First-principles data

When adsorbed atomic silicon on Si-terminated Mo3Si(110) (1.35 nm² cell) is calculated with rev-vdW-DF2 (remark: not checked against measurements), the adlayer formation energy per adsorbate at 17.7/nm², with gaseous SiH4 and H2 as reference states is -0.18 eV.

When the OH adsorbate layer on the Si termination of TiSi(210) (axis convention b < c < a) (0.97 nm² cell) is calculated with rev-vdW-DF2 (remark: not checked against measurements; the surface itself rearranges), the adlayer formation energy per adsorbate at 16.4/nm², with gaseous H2O and H2 as reference states is -0.88 eV.

We ran RPBE//rev-vdW-DF2 on the Si-terminated PtSi(011) surface with adsorbed Cl atoms (lattice axes b < a < c) (1.58 nm² cell) (remark: not checked against measurements) and found that its ΔE_f per adsorbate at 7.6 nm^-2 vs. Cl2(g), mean is -1.62 eV.

When the CN* adlayer on ε-TaN(10-11) (N termination) (1.12 nm² cell) is calculated with optB88-vdW//rev-vdW-DF2 (remark: not checked against measurements), the average formation energy per adsorbate at a coverage of 10.7 nm⁻², relative to gas-phase CH4, NH3 and H2 is 2.23 eV.

When an adlayer of NbCp on Si-terminated NbSi2(10-12) (2.05 nm² cell) is calculated with r²SCAN+rVV10//rev-vdW-DF2 (remark: not checked against measurements; the surface itself rearranges; lies above a mixture of thinner and denser layers in rev-vdW-DF2), the mean reaction energy per adsorbate for forming the adlayer from Nb(s), CH4(g) and H2(g), at 4.4 nm⁻² is 5.18 eV.

When an adsorbed layer of SiH on Si-terminated CoSi2(111) (1.12 nm² cell) is calculated with r²SCAN+rVV10//rev-vdW-DF2 (remark: not checked against measurements), the adlayer formation energy per adsorbate at 10.8/nm², with gaseous SiH4 and H2 as reference states is -0.56 eV and the adlayer formation energy per adsorbate at 13.5/nm², with gaseous SiH4 and H2 as reference states is -0.26 eV.

When adsorbed SiH3 on the Si-terminated (112) surface of tetragonal MoSi2 (1.24 nm² cell) is calculated with r²SCAN+rVV10//rev-vdW-DF2 (remark: not checked against measurements), the adlayer formation energy per adsorbate at 7.3/nm², with gaseous SiH4 and H2 as reference states is -0.46 eV and the adlayer formation energy per adsorbate at 9.7/nm², with gaseous SiH4 and H2 as reference states is -0.22 eV.

We ran r²SCAN+rVV10//rev-vdW-DF2 on an adlayer of NH on Al/Co-terminated CoAl(110) (0.91 nm² cell) (remark: not checked against measurements; the surface itself rearranges; the energy of spin polarization is rev-vdW-DF2's; may be far too high, as forms that rebuild the surface were set aside; the slab's lower magnetic state isn't used) and found that its adlayer formation energy per adsorbate at 15.4/nm², with gaseous NH3 and H2 as reference states is 0.29 eV.

We ran rev-vdW-DF2 on an adlayer of atomic N on Si/Ti-terminated C54-TiSi2(131) (axes a < b < c) (1.11 nm² cell) (remark: not checked against measurements; the surface itself rearranges; lies above a mixture of thinner and denser layers in rev-vdW-DF2) and found that its ΔE_f per adsorbate at 7.2 nm^-2 vs. N2(g), mean is -1.18 eV, its ΔE_f per adsorbate at 9.0 nm^-2 vs. N2(g), mean is -1.13 eV, its ΔE_f per adsorbate at 10.9 nm^-2 vs. N2(g), mean is -1.17 eV, its ΔE_f per adsorbate at 12.7 nm^-2 vs. N2(g), mean is -1.15 eV and its ΔE_f per adsorbate at 14.5 nm^-2 vs. N2(g), mean is -1.13 eV.

When the CN overlayer on ScSi(010) (mixed Sc/Si termination, c < a < b) (1.16 nm² cell) is calculated with rev-vdW-DF2 (remark: not checked against measurements; the surface itself rearranges; may be far too high, as forms that rebuild the surface were set aside), the average formation energy per adsorbate at a coverage of 8.6 nm⁻², relative to gas-phase CH4, NH3 and H2 is 2.09 eV, the average formation energy per adsorbate at a coverage of 9.5 nm⁻², relative to gas-phase CH4, NH3 and H2 is 2.22 eV and the average formation energy per adsorbate at a coverage of 10.3 nm⁻², relative to gas-phase CH4, NH3 and H2 is 2.46 eV.

When CH3C-covered Co/Si-terminated CoSi(100) (1.17 nm² cell) is calculated with r²SCAN+rVV10//rev-vdW-DF2 (remark: not checked against measurements; the surface itself rearranges; lies above a mixture of thinner and denser layers in rev-vdW-DF2; the slab's lower magnetic state isn't used), the adlayer formation energy per adsorbate at 9.4/nm², with gaseous CH4 and H2 as reference states is 2.71 eV.

When NH2* on Rh(111) (1.01 nm² cell) is calculated with optB88-vdW//rev-vdW-DF2, the adlayer formation energy per adsorbate at 1.0/nm², with gaseous NH3 and H2 as reference states is -0.48 eV, the adlayer formation energy per adsorbate at 4.0/nm², with gaseous NH3 and H2 as reference states is -0.41 eV, the adlayer formation energy per adsorbate at 6.0/nm², with gaseous NH3 and H2 as reference states is -0.34 eV, the adlayer formation energy per adsorbate at 7.9/nm², with gaseous NH3 and H2 as reference states is -0.30 eV and the adlayer formation energy per adsorbate at 11.9/nm², with gaseous NH3 and H2 as reference states is 0.07 eV.

We ran RPBE//rev-vdW-DF2 on an adlayer of tmm on Ru(0001) (1.02 nm² cell, tmm: trimethylenemethane) (remark: a forced packing, past saturation; lies above a mixture of thinner and denser layers in rev-vdW-DF2) and found that its adlayer formation energy per adsorbate at 4.9/nm², with gaseous CH4 and H2 as reference states is 5.64 eV.

We ran r²SCAN+rVV10//rev-vdW-DF2 on an adlayer of acac on Mo(111) (1.2 nm² cell, acac: acetylacetonate) (remark: not checked against measurements; a forced packing, past saturation) and found that its average formation energy per adsorbate at a coverage of 5.0 nm⁻², relative to gas-phase CH4, H2O and H2 is 4.80 eV.

When SiH* on Pt(111) (1.29 nm² cell) is calculated with optB88-vdW//rev-vdW-DF2 (remark: the surface itself rearranges; at best metastable in rev-vdW-DF2; may be far too high, as forms that rebuild the surface were set aside), the adlayer formation energy per adsorbate at 9.3/nm², with gaseous SiH4 and H2 as reference states is -1.54 eV and the adlayer formation energy per adsorbate at 10.1/nm², with gaseous SiH4 and H2 as reference states is -1.39 eV.

We ran optB88-vdW//rev-vdW-DF2 on an adlayer of atomic I on Al/Ni-terminated NiAl(110) (0.94 nm² cell) (remark: not checked against measurements) and found that its ΔE_f per adsorbate at 7.5 nm^-2 vs. I2(g), mean is -1.34 eV and its ΔE_f per adsorbate at 8.5 nm^-2 vs. I2(g), mean is -1.24 eV.

When chlorine adatom layer on the RuAl(110) surface exposing both aluminum and ruthenium (1.01 nm² cell) is calculated with RPBE//rev-vdW-DF2 (remark: not checked against measurements), the ΔE_f per adsorbate at 10.9 nm^-2 vs. Cl2(g), mean is -1.22 eV and the ΔE_f per adsorbate at 11.8 nm^-2 vs. Cl2(g), mean is -1.08 eV.

When SiH adsorbed on Ni-terminated δ-Ni2Si(100) (axes b < a < c) (1.05 nm² cell) is calculated with rev-vdW-DF2 (remark: not checked against measurements; the surface itself rearranges; at best metastable in rev-vdW-DF2), the adlayer formation energy per adsorbate at 17.2/nm², with gaseous SiH4 and H2 as reference states is -0.15 eV.

When a layer of adsorbed NH on the Al-terminated γ-TiAl(110) slab (1.37 nm² cell) is calculated with RPBE//rev-vdW-DF2 (remark: not checked against measurements), the adlayer formation energy per adsorbate at 0.7/nm², with gaseous NH3 and H2 as reference states is -0.51 eV, the adlayer formation energy per adsorbate at 2.2/nm², with gaseous NH3 and H2 as reference states is -0.52 eV, the adlayer formation energy per adsorbate at 4.4/nm², with gaseous NH3 and H2 as reference states is -0.50 eV, the adlayer formation energy per adsorbate at 6.6/nm², with gaseous NH3 and H2 as reference states is -0.46 eV and the adlayer formation energy per adsorbate at 8.8/nm², with gaseous NH3 and H2 as reference states is -0.41 eV.

When O adlayer on the Si-terminated Mo5Si3(110) surface (1.01 nm² cell) is calculated with optB88-vdW//rev-vdW-DF2 (remark: not checked against measurements; the surface itself rearranges; lies above a mixture of thinner and denser layers in rev-vdW-DF2), the ΔE_f per adsorbate at 13.9 nm^-2 vs. O2(g), mean is -3.42 eV and the ΔE_f per adsorbate at 15.9 nm^-2 vs. O2(g), mean is -3.47 eV.

When CHC-covered Ni/Si-terminated NiSi(010) (b < a < c setting) (1.16 nm² cell) is calculated with optB88-vdW//rev-vdW-DF2 (remark: not checked against measurements; the surface itself rearranges; at best metastable in rev-vdW-DF2; may be far too high, as forms that rebuild the surface were set aside), the adlayer formation energy per adsorbate at 12.1/nm², with gaseous CH4 and H2 as reference states is 3.97 eV.

We ran r²SCAN+rVV10//rev-vdW-DF2 on an adlayer of acac on Ir(211) (1.82 nm² cell, acac: acetylacetonate) (remark: not checked against measurements; lies above a mixture of thinner and denser layers in rev-vdW-DF2) and found that its average formation energy per adsorbate at a coverage of 3.3 nm⁻², relative to gas-phase CH4, H2O and H2 is 4.59 eV.

When CH3O-covered Hf/N-terminated HfN(100) (1.03 nm² cell) is calculated with rev-vdW-DF2 (remark: not checked against measurements; the surface itself rearranges; the program warned about an electronic state), the average formation energy per adsorbate at a coverage of 11.7 nm⁻², relative to gas-phase CH4, H2O and H2 is -0.20 eV.

We ran RPBE//rev-vdW-DF2 on atomic fluorine adsorbed as a layer on Cu(111) (0.9 nm² cell) and found that its ΔE_f per adsorbate at 15.5 nm^-2 vs. F2(g), mean is -1.85 eV and its ΔE_f per adsorbate at 17.7 nm^-2 vs. F2(g), mean is -1.62 eV.